Simulation summary

We ran LC-ωPBE + transition-state theory with a kT/h prefactor on a near-interface N dangling bond back-bonded to three Ga for Si<sub>3</sub>N<sub>4</sub> on polar GaN faces (0.8 Å into the GaN from interface 2, the N face, (000-1), of GaN against Si3N4, total charge 0, reaction: N• + H2 → N-H + H) (remark: one path at one site in one model; the released atom ends up bonded, not free; the reactants have a lower arrangement; not checked against measurements) and found that its log10 of the forward rate constant (s⁻¹) from the ZPE-corrected barrier at 125 °C is 9.5 and its log10 of the forward rate constant (s⁻¹) from the ZPE-corrected barrier at 400 °C is 11.1.
We ran DD-RSH-CAM on Pt on Ga's site in ZnInGaO4 (R3m) (remark: spin-orbit coupling matters here, and is left out; less sure for a partly filled d or f shell; the host's gap may be too wide) and found that its (1+/0) level relative to the valence band maximum is 1.90 eV, its (1+/0) level's depth below the conduction band minimum is 2.56 eV, its (0/1-) level relative to the valence band maximum is 3.13 eV and its (0/1-) level's depth below the conduction band minimum is 1.34 eV.
We ran rev-vdW-DF2//r2SCAN+rVV10 on the reaction Al(TMEDA)* + 3 F* → Al vacancy + AlF3(TMEDA)(g) (TMEDA = tetramethylethylenediamine) at a top Al atom (originally bonded to 3 O and 3 F) on fluorinated α-Al2O3(0001), with 15.3 F per nm² (1.37 nm² cell) (remark: not checked against measurements; a state may be metastable) and found that its E<sub>des</sub> of the etch product is 2.46 eV.
We ran CCSD(T)//ωB97X-D3(BJ) on the gas-phase dissociative ionization e⁻ + Mg(OH)(OMe) → Mg(OMe) + OH⁺ + 2 e⁻ (remark: not checked against measurements) and found that its thermodynamic threshold (T = 0 K) is 17.65 eV.
We ran r²SCAN on intermetallic LuNiAl (No. 189) (r2SCAN-relaxed structure) and found that its ⟨v<sub>F</sub>⟩ is 4.70 ×10⁵ m/s.
When dissociative electron attachment to gas-phase SiOCl(OH) yielding Cl⁻ and SiO(OH) is calculated with r2SCAN-D4//ωB97X-D3(BJ) (remark: not checked against measurements), the thermodynamic threshold (T = 0 K) is 0.84 eV.
We ran r²SCAN on a free-standing 0.78 nm thick (001) film of MoSi2 (I4/mmm) (6 atomic layers, both faces Si-terminated and cut 1.29 Å above the next Mo layer, with 9.7 Cl atoms/nm² adsorbed in an ordered layer on the top face) (remark: not checked against measurements; the adsorbed atoms are so close that they probably repel and overlap) and found that its chlorine adsorption energy ΔE<sub>ads</sub> per adatom (referenced to ½ Cl<sub>2</sub>, negative if favorable, without zero-point correction) is -2.17 eV.
We ran optB88-vdW//rev-vdW-DF2 on the reaction TaNF* + H* → TaN* + HF* on N-terminated ε-TaN(10-11) (remark: the same calculation in rev-vdW-DF2 missed its lab check; a reactant or product has no intact minimum) and found that its activation energy E<sub>a</sub> (reference: reactants adsorbed separately) is 3.82 eV.
When the reaction Zr(NMe2)4 → C8H23N4Zr* + H* (by C-H scission; Zr(NMe2)4 = tetrakis(dimethylamido)zirconium) at a full inhibitor layer of butanethiol (bound by BuSH → C4H9S* + ½ H2; 6.1 per nm²), less one molecule per cell, on bare Cu(111) (1.48 nm² cell, gas at 10 Pa) is calculated with transition-state theory on rev-vdW-DF2//r2SCAN+rVV10 (remark: not checked against measurements; with estimated vibrations), the Arrhenius activation energy of the reaction from the adsorbed state at 250 °C is 2.57 eV, the log10 of the surface reaction rate constant relative to the adsorbed state, k in s⁻¹, T = 250 °C is -14.1 and the log10 of the reaction probability at 250 °C is -29.0.
When CH<sub>2</sub>CH(a) → C<sub>2</sub>H<sub>2</sub>(a) + H(a) on the Mo(111) facet is calculated with rev-vdW-DF2 (remark: this method missed its lab check), the reaction barrier measured from the adsorbed reactant is 0.20 eV.
We ran r²SCAN on a Ga atom (neighbours O at 1.80, 1.83 and 1.84 Å; nearest metal Zn at 2.88 Å; 1.89 Å from the defect) at an O vacancy (charge +1; the missing O was bonded to 2 Ga and 1 Zn; nearest metals Ga at 1.6 Å, Ga at 1.9 Å, Zn at 2.2 Å, Zn at 3.0 Å and Zn at 3.4 Å) in amorphous oxide of Ga and Zn in the atomic ratio 1:5 (remark: a learned potential made the glass; the structure isn't a minimum in HSE06; this form is never the stable one in HSE06) and found that its s-channel spin population in the atom's projector augmented-wave sphere is 0.014 electrons, its spin-up minus spin-down p occupancy of the atom's PAW sphere is 0.038 electrons and its d-projected spin population within the atomic PAW sphere is 0.013 electrons.
We ran r2SCAN ΔSCF on r2SCAN+rVV10 geometries on a C atom (bonded to 3 H and C; C-C 1.52 Å) of intact adsorbed Ru(EtCp)2 on pristine iridium (111) substrate (coverage 0.98 × 10¹⁴ cm⁻²) (remark: not checked against measurements; partly dissociated, with a bond stretched by over 18%; at best metastable, as a reacted form is lower) and found that its initial-state part of the C 1s shift (relative to C bonded to 3 H and C in gaseous Ru(EtCp)2, after adding the adsorbate-free surface's work function) is 1.52 eV.
When the aqueous deprotonation with ligand loss [Ru(C<sub>6</sub>H<sub>6</sub>O<sub>7</sub>)(H<sub>2</sub>O)<sub>4</sub>]⁺ → [Ru(C<sub>6</sub>H<sub>5</sub>O<sub>7</sub>)(H<sub>2</sub>O)<sub>3</sub>] + H<sub>2</sub>O + H⁺ (ligand, in any protonation state: citrate) is calculated with ωB97M-V/SMD//B3LYP-D4 with 12 explicit outer waters (remark: this method missed its lab check; the method's mean absolute error on like measurements is 1.6 log units), the pK_a at 25 °C is -1.8 and the ΔG° of reaction at 25 °C is -10.2 kJ mol⁻¹.
When the reaction Si-H + H2O → Si-OH + H2 of one molecule with one Si-H bond in a-SiC:H with 42 at.% H (modeled as Si<sub>40</sub>C<sub>44</sub>H<sub>60</sub>) (attack at a single representative 1.48 Å bond, on a four-coordinate Si with H at 1.48 Å and C at 1.87, 1.89 and 1.90 Å, departing H bound to 1 Si) is calculated with rev-vdW-DF2 on r2SCAN+rVV10 geometries (remark: barely checked against measurements; the glass is a bond-switching model; other bonds change too; probably about 0.2 eV too low, to judge by coupled cluster on molecules), the TS energy (relative to the isolated molecule and bare glass) is 2.28 eV and the E<sub>TS</sub> − E(lowest state of the molecule beside the bond) is 2.54 eV.
We ran ωB97X-D3(BJ) on the reactant complex of the gas-phase ligand exchange Si(CH3)3(N(CH3)2) + SiH2Cl2 → SiCl(CH3)3 + SiH2ClN(CH3)2 (2S+1 = 1) and found that its entropy change from the isolated reactants at 298 K and 1 bar is -193.0 J/(mol K) and its Hirshfeld group charge Q of the atoms originating from the first reactant is 0.19 e.
We ran scalar-relativistic Hartree-Fock on an isolated system of one neutral cadmium atom and one neutral indium atom (lowest-energy state found, separate α and β spatial orbitals) (remark: unlike r2SCAN's) and found that its net number of unpaired electrons at 0.5 Å is 3, its net number of unpaired electrons at 0.7 Å is 3, its net number of unpaired electrons at 1.6 Å is 3 and its net number of unpaired electrons at 1.8 Å is 3.
We ran r2SCAN+rVV10 on WOCl<sub>4</sub> adsorbed on a bare RuAl(110) slab (molecular adsorption, coverage 1.00 nm⁻²) (remark: at best metastable, as a reacted form is lower in r2SCAN+rVV10) and found that its shortest W_ads–Ru_surf bond distance is 2.67 Å, its shortest Cl_ads–Ru_surf bond distance is 2.41 Å, its shortest Cl_ads–Al_surf bond distance is 2.50 Å, its shortest O_ads–Ru_surf bond distance is 2.28 Å, its shortest O_ads–Al_surf bond distance is 2.00 Å and its largest Δr(W–Cl) upon adsorption is 0.392 Å.
When a Zn atom (neighbours O at 1.92, 1.97, 1.99 and 2.02 Å; nearest metal Zn at 2.71 Å; 2.52 Å from the defect) at interstitial H (charge +1; as a hydroxyl; nearest metals Zn at 2.4 Å, Zn at 2.4 Å, Zn at 2.4 Å, Zn at 2.5 Å and Zn at 2.5 Å) in amorphous In-Zn oxide (In:Zn = 1:5) is calculated with HSE06 on r2SCAN geometries (remark: such values missed their lab check; a learned potential made the glass), the nuclear quadrupole coupling constant C_Q of ⁶⁷Zn is -17.6 MHz and the EFG asymmetry parameter η is 0.53.
When the reaction Hf* + 4 CF3COOH(g) → Hf vacancy holding 4 H + Hf(CF3COO)4(g) at a top Hf atom (originally bonded to 5 O) on bare amorphous HfO2 (1.19 nm² cell) is calculated with r2SCAN+rVV10 (remark: this method missed its lab check on which materials etch; one patch of a glass that a learned potential made), the ΔE<sub>rxn</sub> per atom removed (overall reaction) is -3.33 eV.
We ran HSE06 + a hydrogenic model with r2SCAN's band mass on Ta replacing In in bixbyite indium oxide (24d Wyckoff site with 6 oxygen neighbors, average site–O distance 2.19 Å) (remark: spin-orbit coupling matters here, and is left out; less sure for a partly filled d or f shell; the host's gap may be too narrow) and found that its (2+/1+) level relative to the valence band maximum is 2.51 eV, its (2+/1+) level's depth below the conduction band minimum is 0.10 eV, its (1+/0) level relative to the valence band maximum is 2.58 eV and its (1+/0) level's depth below the conduction band minimum is 0.03 eV.
When polar orthorhombic (Pca21) ZrO<sub>2</sub> with Y on 18.8% of the cation sites and compensating vacancies on 4.69% of the O sites (no applied stress, one SQS realization with cell contents Zr<sub>26</sub>Y<sub>6</sub>O<sub>61</sub>) is calculated with r2SCAN+rVV10 (remark: the polar phase is strongly distorted; a more distorted form of the stress-free polar phase is lower), the volume per cation is 34.69 Å^3 and the average polar anion displacement relative to the fluorite structure is 0.178 Å.
We ran r2SCAN-D4//ωB97X-D3(BJ) on the SeH + H channel of gas-phase H<sub>2</sub>Se dissociation (remark: not checked against measurements) and found that its BDE at 0 K is 3.28 eV.
We ran RPBE on Co replacing Nb in niobium disilicide (No. 180) (remark: not checked against measurements; it's magnetic in only some functionals) and found that its relative formation energy of Co (most stable site = 0) under extreme Nb-rich conditions, at which a native defect forms at no energy cost is 2.63 eV, its relative formation energy of Co (most stable site = 0) under extreme Si-rich conditions, at which a native defect forms at no energy cost is 0.00 eV and its ΔE<sub>f</sub> relative to the most stable Co site (midpoint chemical potentials) is 0.00 eV.
We ran RPBE//rev-vdW-DF2 on RuO<sub>4</sub> adsorbed on the Ru(0001) surface (remark: the same calculation in rev-vdW-DF2 missed its lab check on binding energies; some starts fell apart, so it may be short-lived) and found that its adsorption Gibbs free energy ΔG<sub>ads</sub>(T, p) at T = 200 °C and p = 10 Pa, harmonic approximation is -1.65 eV, its adsorption Gibbs free energy ΔG<sub>ads</sub>(T, p) at T = 300 °C and p = 10 Pa, harmonic approximation is -1.40 eV and its adsorption Gibbs free energy ΔG<sub>ads</sub>(T, p) at T = 400 °C and p = 10 Pa, harmonic approximation is -1.16 eV.
We ran RPBE on S occupying an interfacial Si site in the coincidence-matched Si-terminated CoSi<sub>2</sub>(111)/Ta-terminated WC-type TaN(0001) heterostructure (solute coverage 1 atom per 0.86 nm², 7:12 coincidence cell, 10.9° rotation, TaN strained -2.2% and -2.2%) (remark: not checked against measurements; an idealized interface, with no sites tried inside the TaN) and found that its segregation energy at the most stable site, relative to a substitutional site in bulk CoSi<sub>2</sub> (negative = favorable segregation) is -0.93 eV.
We ran ωB97M-V//ωB97X-D3(BJ) on the HOCO + H channel of gas-phase HCOOH dissociation (parent molecule: formic acid) (remark: not checked against measurements) and found that its BDE at 0 K is 4.25 eV.
We ran RPBE//rev-vdW-DF2 on H adlayer on the W(110) surface (in-plane cell area 1.14 nm²) and found that its mean formation energy per adsorbate at 16.7 per nm², against H<sub>2</sub>(g) is -0.53 eV, its mean formation energy per adsorbate at 22.0 per nm², against H<sub>2</sub>(g) is -0.38 eV and its mean formation energy per adsorbate at 23.7 per nm², against H<sub>2</sub>(g) is -0.32 eV.
When the hop of a single Cu impurity into an adjacent Ta vacancy in tantalum (No. 229) (migration path of 2.86 Å, initial-to-final site vector (0.5, 0.5, 0.5) in crystal coordinates) is calculated with PBEsol (remark: not checked against measurements), the migration energy E<sub>m</sub> is 0.77 eV.
When H_i in a-In-Ga-Zn-O (In:Ga:Zn = 2:1:3) (162-atom supercell, sample 2) is calculated with HISS + transition-state theory with r2SCAN prefactors (remark: a learned potential made the glass; the activation energy is too high, to judge by measurements), the log10 diffusion coefficient (cm²/s) of the defect with charge +1 at T = 100 °C is -16.3, the log10 diffusion coefficient (cm²/s) of the defect with charge +1 at T = 200 °C is -13.0, the log10 diffusion coefficient (cm²/s) of the defect with charge +1 at T = 300 °C is -10.9 and the log10 diffusion coefficient (cm²/s) of the defect with charge +1 at T = 400 °C is -9.5.
We ran HSE06-D3(BJ)//r2SCAN+rVV10 on the etch step (*O)3SiF + HCl(g) + H2O(g) → (*O)2SiClF + *OH + H2O(g) (HCl breaking the Si-O back bond, with H2O as the proton's relay) on SiO<sub>2</sub>(101) surface in the α-cristobalite phase with a silanol number of 4.9 OH/nm² (single silanols) (simulation cell of 1.63 nm²) (remark: r2SCAN+rVV10 missed its lab check on barriers; a lower adsorbed state, with the proton already passed, may exist) and found that its activation energy E<sub>a</sub> with respect to the adsorbed reactant state is 1.65 eV.
We ran rev-vdW-DF2 on the reaction Al(N(CH3)2)3Cl* → Al(N(CH3)2)2Cl* + N(CH3)2* on Al-terminated θ-CuAl2(001) and found that its breaking Al-N bond distance at the TS is 2.91 Å, its imaginary frequency of the transition state (magnitude, rigid slab) is 31 1/cm, its q<sub>ads</sub>(TS), net Bader charge is -1.62 e and its ΔZPE‡ (forward) is -0.05 eV.
When the cesium silver gold chloride Cs<sub>2</sub>AgAuCl<sub>6</sub> (No. 225) (r2SCAN-relaxed structure) is calculated with r²SCAN (remark: without dispersion, so weakly bound layers or chains may lie too far apart), the ballistic conductance per unit area across the (001) plane is 0.176 ×10¹⁵ S/m², the ballistic conductance per unit area across the (110) plane is 0.201 ×10¹⁵ S/m² and the ballistic conductance per unit area across the (111) plane is 0.203 ×10¹⁵ S/m².